{"compound": "Cs4Au2PSb", "space_group": "Amm2", "method": "GGA-PBEsol", "E_f [eV atom⁻¹]": -0.5}
{"compound": "BiLa2Sb", "space_group": "P4/mmm", "method": "LDA", "E_f [eV atom⁻¹]": -1.2}
{"compound": "PbMg3Se4", "space_group": "Pmmm", "method": "PET-OMat-S (machine-learned potential)", "E_f [eV atom⁻¹]": -1.0}
{"compound": "AuBiS2", "space_group": "R-3m", "method": "r²SCAN", "E_f [eV atom⁻¹]": -0.3}
{"compound": "SrRbCsSe2O8", "space_group": "R3m", "method": "SevenNet-l3i5 (machine-learned potential)", "E_f [eV atom⁻¹]": -1.5}
{"compound": "MoSi2-type Ni2Ta", "method": "GGA-PBEsol", "E_f [eV atom⁻¹]": -0.4}
{"compound": "ordered CoSbTe0.25Se0.75", "space_group": "R3", "method": "r²SCAN", "E_f [eV atom⁻¹]": -0.2}
{"compound": "WVSi2", "space_group": "P-6m2", "method": "RPA@r2SCAN", "E_f [eV atom⁻¹]": -0.1}
{"compound": "ZnRhPtTi", "space_group": "I-4m2", "method": "GGA-PBEsol", "E_f [eV atom⁻¹]": -0.8}
{"compound": "SnCd5S5Te", "space_group": "P3m1", "method": "r²SCAN", "E_f [eV atom⁻¹]": -0.6}
{"compound": "NbTaSnS4O2", "space_group": "Cm", "method": "revTPSS", "remark": "doubtful: it includes the strain energy of another functional's geometry", "E_f [eV atom⁻¹]": -1.2}
{"compound": "Au2MgSrGe2", "space_group": "P-3m1", "method": "PET-OMAD-S (machine-learned potential)", "E_f [eV atom⁻¹]": -0.6}